Calculated properties

[LC-ωPBE-D3(BJ)/SMD//B3LYP-D4] silicon–carbon bond cleavage by the F⁻ ion in water for SiC or SiCO modeled as the cluster Si(CH2SiH3)F2-CH2SiH3, 3 further explicit waters, etchant at 1 mol/L, associative path (remark: this method missed its lab check; the change with temperature is unreliable; B3LYP-D4 and ωB97M-V disagree, so the saddle may be misplaced): log10(k_Eyring/s⁻¹) per bond at 80 °C with 1 mol/L etchant = -14.8
[r2SCAN-D4/SMD//B3LYP-D4] cleavage of the Si–O bond by aqueous H2PO4⁻ in the Si(OH)F2-OSiH3 cluster model of SiO2, 3 further explicit waters, etchant at 1 mol/L, associative path (remark: this method missed its lab check; the change with temperature is unreliable): log10(k_Eyring/s⁻¹) per bond at 80 °C with 1 mol/L etchant = 7.4, log10(k_Eyring/s⁻¹) per bond at 160 °C with 1 mol/L etchant = 6.6
[LC-ωPBE-D3(BJ)/SMD//B3LYP-D4] aqueous cleavage of the In-O bond of In(OH)2(H2O)-OZn(OH)(H2O)2 (a cluster model of an oxide of In, Ga, Zn or Sn, such as IGZO or ITO) by H2O2 (keeping its O-O bond), 3 further explicit waters, etchant at 1 mol/L, a path on which the metal first binds the new group (remark: this method missed its lab check; the change with temperature is unreliable; the metal has fewer neighbors than in many solids, so may react far more easily than its film; the metal may hold too few waters; ωB97M-V's barriers on metals are below measured ones; forms with a further bridge, which can be much lower, were left out): log10(k_Eyring/s⁻¹) per bond at 80 °C with 1 mol/L etchant = 5.6
[LC-ωPBE-D3(BJ)/SMD//B3LYP-D4] H3O⁺-assisted hydrolytic B–F bond scission in aqueous [BF3–F]⁻, 3 further explicit waters, etchant at 1 mol/L, direct path with no adduct (remark: this method missed its lab check; the change with temperature is unreliable): log10(k_Eyring/s⁻¹) per bond at 80 °C with 1 mol/L etchant = -8.2, log10(k_Eyring/s⁻¹) per bond at 160 °C with 1 mol/L etchant = -5.5
[ωB97M-V/C-PCM//B3LYP-D4] aqueous cleavage of the Hf-O bond of Hf(OH)3-OZr(OH)3 (a cluster model of doped or mixed HfO2) by HF2⁻, 3 further explicit waters, etchant at 1 mol/L, a path on which the metal first binds the new group (remark: this method missed its lab check; the change with temperature is unreliable; the metal has fewer neighbors than in many solids, so may react far more easily than its film; the metal may hold too few waters; ωB97M-V's barriers on metals are below measured ones; forms with a further bridge, which can be much lower, were left out): log10(k_Eyring/s⁻¹) per bond at 80 °C with 1 mol/L etchant = 2.3
[DLPNO-CCSD(T)/CBS//B3LYP-D4 plus ωB97M-V/SMD solvation] splitting of the Si–Cl bond in Si(SiH3)3–Cl (a cluster mimicking Si after halogen-based etching) on reaction with NH3 under aqueous conditions, 3 further explicit waters, etchant at 1 mol/L, associative path (remark: this method missed its lab check; the change with temperature is unreliable; rough, as its top isn't a saddle): log10(k_Eyring/s⁻¹) per bond at 80 °C with 1 mol/L etchant = 3.2
[PBE0-D3(BJ)/SMD//B3LYP-D4] aqueous oxidation of the Si-Si bond of SiH(OH)-SiH2 in the ring SiH(OH)(SiH2)4 (a cluster model of amorphous silicon) by HO2⁻, 3 further explicit waters, etchant at 1 mol/L, multistep oxidation (remark: this method missed its lab check; the change with temperature is unreliable): log10(k_Eyring/s⁻¹) per bond at 80 °C with 1 mol/L etchant = 7.7
[DLPNO-CCSD(T)/CBS//B3LYP-D4 plus ωB97M-V/SMD solvation] Si–Si oxidation reaction between the HO2⁻ anion and the SiH(SiH3)2–SiH3 molecular cluster model of silicon in water, 3 further explicit waters, etchant at 1 mol/L, multistep oxidation (remark: this method missed its lab check; the change with temperature is unreliable): log10(k_Eyring/s⁻¹) per bond at 80 °C with 1 mol/L etchant = 6.1
[LC-ωPBE-D3(BJ)/SMD//B3LYP-D4] aqueous reaction Ti(OH)3-NHTi(OH)3 + Cl⁻ (Ti–N cleavage, cluster model of an oxidized Ti nitride surface), 3 further explicit waters, etchant at 1 mol/L, a path on which the metal first binds the new group (remark: this method missed its lab check; the change with temperature is unreliable; a lower path may exist; the metal has fewer neighbors than in many solids, so may react far more easily than its film; the metal may hold too few waters; ωB97M-V's barriers on metals are below measured ones; forms with a further bridge, which can be much lower, were left out): log10(k_Eyring/s⁻¹) per bond at 80 °C with 1 mol/L etchant = -4.7
[PBE0-D3(BJ)/SMD//B3LYP-D4] neutral aqueous hydrolysis of Sn(OH)3–OSn(OH)3 (a cluster mimicking SnO2) at the Sn–O bond, 3 further explicit waters, in pure water, hydrolysis (remark: this method missed its lab check; the change with temperature is unreliable; the metal has fewer neighbors than in many solids, so may react far more easily than its film; the metal may hold too few waters; ωB97M-V's barriers on metals are below measured ones; forms with a further bridge, which can be much lower, were left out): log10 k (Eyring, per bond, k in s⁻¹, 80 °C, pure water) = 6.7, log10 k (Eyring, per bond, k in s⁻¹, 160 °C, pure water) = 7.7
[ωB97M-V/C-PCM//B3LYP-D4] the aqueous cleavage of the Sn-O bond of Sn(OH)3-OSn(OH)2CH3 (a cluster model of a tin-oxo resist) by H3PO4, 3 further explicit waters, etchant at 1 mol/L, a path on which the metal first binds the new group (remark: this method missed its lab check; the change with temperature is unreliable; rough, as its top isn't a saddle; the metal has fewer neighbors than in many solids, so may react far more easily than its film; the metal may hold too few waters; ωB97M-V's barriers on metals are below measured ones; forms with a further bridge, which can be much lower, were left out): log10(k_Eyring/s⁻¹) per bond at 80 °C with 1 mol/L etchant = 4.1, log10(k_Eyring/s⁻¹) per bond at 160 °C with 1 mol/L etchant = 5.7
[ωB97M-V/C-PCM//B3LYP-D4] the aqueous cleavage of the Si-N bond of Si(NH2)3-NHSi(OH)3 (a cluster model of silicon nitride) by OH⁻, 3 further explicit waters, etchant at 1 mol/L, associative path (remark: this method missed its lab check; the change with temperature is unreliable; ωB97M-V's Si-N barriers are far below those from measured etch rates): log10(k_Eyring/s⁻¹) per bond at 80 °C with 1 mol/L etchant = 3.2
[PBE0-D3(BJ)/SMD//B3LYP-D4] oxidation of the Ge-Sn bond in the GeSn cluster model GeF3-SnH3 by aqueous peracetic acid, 3 further explicit waters, etchant at 1 mol/L, multistep oxidation (remark: this method missed its lab check; the change with temperature is unreliable): log10(k_Eyring/s⁻¹) per bond at 80 °C with 1 mol/L etchant = -0.6
[r2SCAN-D4/SMD//B3LYP-D4] the aqueous cleavage of the Si-O bond of SiF3-OSiH3 (a cluster model of SiO2) by HF, 3 further explicit waters, etchant at 1 mol/L, associative path (remark: this method missed its lab check; the change with temperature is unreliable): log10(k_Eyring/s⁻¹) per bond at 80 °C with 1 mol/L etchant = 7.5
[LC-ωPBE-D3(BJ)/SMD//B3LYP-D4] the aqueous cleavage of the Si-O bond of Si(OSiH3)2(CH3)-OSiH3 (a cluster model of a low-k organosilicate) by HF with HCl, 3 further explicit waters, etchant at 1 mol/L, its parts already together, associative path (remark: this method missed its lab check; the change with temperature is unreliable): log10 k (Eyring, per bond, k in s⁻¹, 80 °C, 1 M preassociated etchant) = -0.8
[LC-ωPBE-D3(BJ)/SMD//B3LYP-D4] aqueous Ge-H bond breaking on germanium (GeH(GeH3)2-H cluster) with HCl as the etching species, 3 further explicit waters, etchant at 1 mol/L, its parts already together, direct path with no adduct (remark: this method missed its lab check; the change with temperature is unreliable; ωB97M-V's barriers for Ge and SiGe are far above those from measured etch rates): log10 k (Eyring, per bond, k in s⁻¹, 80 °C, 1 M preassociated etchant) = -6.1
[LC-ωPBE-D3(BJ)/SMD//B3LYP-D4] aqueous oxidation of the Si-H bond of Si(SiH3)3-H (a cluster model of silicon) by H2O2 with F⁻, 3 further explicit waters, etchant at 1 mol/L, its parts already together, multistep oxidation (remark: this method missed its lab check; the change with temperature is unreliable): log10 k (Eyring, per bond, k in s⁻¹, 80 °C, 1 M preassociated etchant) = -10.9
[r2SCAN-D4/SMD//B3LYP-D4] Si–H bond oxidation in SiH2F-H by aqueous HO2⁻, 3 further explicit waters, etchant at 1 mol/L, multistep oxidation (remark: this method missed its lab check; the change with temperature is unreliable): log10(k_Eyring/s⁻¹) per bond at 80 °C with 1 mol/L etchant = 7.6
[PBE0-D3(BJ)/SMD//B3LYP-D4] the aqueous oxidation of the Si-Si bond of SiH2(OH)-SiH2F (a cluster model of silicon) by H2O2, 3 further explicit waters, etchant at 1 mol/L, multistep oxidation (remark: this method missed its lab check; the change with temperature is unreliable): log10(k_Eyring/s⁻¹) per bond at 80 °C with 1 mol/L etchant = 3.6
[LC-ωPBE-D3(BJ)/SMD//B3LYP-D4] aqueous-phase oxidation, with HO2⁻ as the oxidant, of the silicon–germanium bond in the Si(OSiH3)(GeH3)2-GeH3 cluster used to model SiGe under its native oxide, 3 further explicit waters, etchant at 1 mol/L, multistep oxidation (remark: this method missed its lab check; the change with temperature is unreliable; rough, as its top isn't a saddle; ωB97M-V's barriers for Ge and SiGe are far above those from measured etch rates): log10(k_Eyring/s⁻¹) per bond at 80 °C with 1 mol/L etchant = 5.1
[LC-ωPBE-D3(BJ)/SMD//B3LYP-D4] aqueous-phase Cl2 oxidation of the Si(OH)3-SiH3 cluster model of Si at its Si-Si bond, 3 further explicit waters, etchant at 1 mol/L, one-step oxidation (remark: this method missed its lab check; the change with temperature is unreliable): log10(k_Eyring/s⁻¹) per bond at 80 °C with 1 mol/L etchant = -3.2
[ωB97M-V/C-PCM//B3LYP-D4] the aqueous cleavage of the B-O bond of B(OH)2-OSi(OH)3 (a cluster model of borosilicate glass) by water (helped by F⁻), 3 further explicit waters, etchant at 1 mol/L, associative path (remark: this method missed its lab check; the change with temperature is unreliable): log10(k_Eyring/s⁻¹) per bond at 80 °C with 1 mol/L etchant = 5.2
[ωB97M-V/C-PCM//B3LYP-D4] aqueous-phase oxidation of Si(SiH3)2(OH)-GeH3 (a cluster representing SiGe) at the Si-Ge bond by the HO2⁻ ion, 3 further explicit waters, etchant at 1 mol/L, multistep oxidation (remark: this method missed its lab check; the change with temperature is unreliable; ωB97M-V's barriers for Ge and SiGe are far above those from measured etch rates): log10(k_Eyring/s⁻¹) per bond at 80 °C with 1 mol/L etchant = 9.0
[r2SCAN-D4/SMD//B3LYP-D4] the aqueous cleavage of the Si-O bond of Si(CH3)-O at a corner of the cage Si4O6, whose other corners bear H (a cluster model of a low-k organosilicate) by H3PO4, 3 further explicit waters, etchant at 1 mol/L, associative path (remark: this method missed its lab check; the change with temperature is unreliable): log10(k_Eyring/s⁻¹) per bond at 80 °C with 1 mol/L etchant = 1.9, log10(k_Eyring/s⁻¹) per bond at 160 °C with 1 mol/L etchant = 1.9